| crystal | symmetry | system | functional | remark | result | experimental value |
|---|---|---|---|---|---|---|
| WC-type ZrTe | - | Ca<sub>Zr</sub> defect, dopant: Ca, 25% | HSE | - | average DOS within approximately ±0.4 eV of the Fermi level 0.539 states/eV per atom | - |
| MnAl | Pm-3m | - | r²SCAN | - | average DOS within approximately ±0.4 eV of the Fermi level 0.508 states/eV per atom; spin polarization near the Fermi level -39.33 %; largest on-site spin moment 3.377 μB | MnAl (τ, P4/mmm): ordered moment = 1.94 μB (for Mn) |
| Mg<sub>2</sub>Ga | P31c, #159 | Si<sub>Ga</sub> defect (9-fold site), site fraction 1/18 | DFT-LDA | doubtful: the cells may differ in a second way, such as a distortion that only some of them made, so their differences needn't come from the stated change | average DOS within approximately ±0.4 eV of the Fermi level 0.333 states/eV per atom | - |
| WTiMo2S8 | P3m1 | - | MGGAC | - | average DOS within approximately ±0.4 eV of the Fermi level 0.139 states/eV per atom | - |